{"formula": "PbSnMgTe3", "sg": "Imm2", "xc": "HSE06 hybrid DFT", "theoretical band gap [eV]": 0.40}
{"formula": "Ag4CuBr5", "sg": "R3m", "xc": "HSE12", "theoretical band gap [eV]": 2.56}
{"formula": "SrAg2GeS2Se2", "sg": "P1", "case": "P1 order with 56% unlike pairs", "xc": "HSE06 hybrid DFT", "theoretical band gap [eV]": 1.16}
{"formula": "HfTiVSe6", "sg": "Cm", "xc": "PBEsol+DMFT", "theoretical band gap [eV]": 0.00}
{"formula": "CS14", "sg": "R-3m", "case": "at 2 GPa", "xc": "HSE06+D3", "theoretical band gap [eV]": 3.45}
{"formula": "Ba2CuInO3S", "sg": "P4/nmm", "case": "applied [110]–[001] shear of +1.5%", "xc": "MN15", "remark": "doubtful: the cells may differ in a second way, such as a distortion that only some of them made, so their differences needn't come from the stated change", "theoretical band gap [eV]": 3.38}
{"formula": "LiCrTe2", "sg": "P-3m1", "case": "120-degree spiral spin configuration", "xc": "LDA+U", "theoretical band gap [eV]": 0.00}
{"formula": "Mg2HgSe2Te", "sg": "Cmc21", "xc": "HSE06 hybrid DFT", "theoretical band gap [eV]": 2.17}